| crystal | space group | system | method | remark | result |
|---|---|---|---|---|---|
| rhombohedral Cu3Ag3In2 | R-3m | - | DFT (PBEsol) | doubtful: the k-mesh, or the interpolation on it, may be too coarse | density of states within about 0.2 eV of the Fermi energy 0.303 states/eV per atom |
| tetragonal Sc2MnAgC | P4/mmm | +2.25% shear, axes [001] and [110] | r2SCAN meta-GGA | - | reflectance R at λ = 589 nm 38.77 %; refractive index at 589 nm 2.577; extinction coefficient k at 589 nm 2.010; refractive index at 193 nm 1.538; extinction coefficient k at 193 nm 1.880 |
| tetragonal Y2InGa2N5 | I4mm | cell parameters taken from Sc2InGa2N5 | DFT (PBEsol) | - | median of the energy distribution of optical transitions 5.305 eV |
| cubic Cd3SbBr3 | Pm-3m | - | N12 | - | density of states within about 0.2 eV of the Fermi energy 0.167 states/eV per atom |
| orthorhombic VFeRhPt | Pmmm | pressurized to 12 GPa | PBEsol+DMFT | - | maximum PM-phase persistent d-shell moment 0.916 μB; largest instantaneous d-electron local moment 2.038 μB; quasiparticle mass renormalisation 1.783 |
| orthorhombic CaSnN2 | Pmmn | - | DFT (PBEsol) | - | bulk elastic modulus 100 GPa |
| monoclinic SrAl2O4 | P21 | (100) plane strained biaxially by -0.5% | r2SCAN meta-GGA | - | electron effective mass 0.43 m_e |
| monoclinic C6Cl2N2S4 | P21/c | (001) plane strained biaxially by +2.4% | DFT-LDA | doubtful | electron effective mass 1.98 m_e |